Computed values

With LDA, we obtain for Ge3Si2Sn (P3m1) a volume per atom of 22.6 Å³/atom.
With PET-OMAD-S (machine-learned potential), we obtain for AuO4Sb (C2/c) a volume per atom of 16.6 Å³/atom.
With r2SCAN+rVV10, we obtain for Be3CdSTe3 (R3m) a volume per atom of 23.0 Å³/atom.
With r2SCAN, we obtain for NaLi3Cl3Br (Pm-3m) a volume per atom of 19.2 Å³/atom.
With PET-OMAD-S (machine-learned potential), we obtain for AlB2N3 (P63mc) (at 8 GPa) a volume per atom of 7.2 Å³/atom.
Calculations on ScAlN2 (R3m) with LDA yield a volume per atom of 12.0 Å³/atom.
Calculations on CdBeZn2O4 (I-42m) with HSE06 yield a volume per atom of 11.2 Å³/atom.
Calculations on MgZn3O4 (P-43m) (-4.5% uniaxial strain along [001]) with WC yield a volume per atom of 11.9 Å³/atom.
With r2SCAN, we obtain for Y3Pd2Al (P4/mmm) a volume per atom of 22.2 Å³/atom.
Calculations on ScGaY2N4 (Cmmm) with PBEsol yield a volume per atom of 12.7 Å³/atom.
Calculations on W2RuNi (Pmm2) with AM05 yield a volume per atom of 13.7 Å³/atom.
With r2SCAN, we obtain for Sr2MoWO6 (P-1) a volume per atom of 12.6 Å³/atom.
With PBEsol, we obtain for CaGa2Te4 (P-42m) a volume per atom of 35.8 Å³/atom.
Calculations on CaInP (P3m1) with N12 yield a volume per atom of 24.9 Å³/atom.
Calculations on AsBiSb2Sc4 (P2/m) with PBEsol yield a volume per atom of 23.7 Å³/atom.
With optB88-vdW, we obtain for RaBaSe2 (R-3m) a volume per atom of 37.9 Å³/atom.